DFT results

- monoclinic ordered Ge0.5Si0.5O2 (space group C2), +1.5% biaxial strain in the (001) plane: DFT (PBEsol) (remark: doubtful) hole effective mass (harmonic mean over directions) 3.151 mₑ
- monoclinic Mg2CdZnO4 (space group Pm), +1.12% shear strain between [001] and [010]: AM05 (remark: doubtful) hole effective mass (harmonic mean over directions) 0.729 mₑ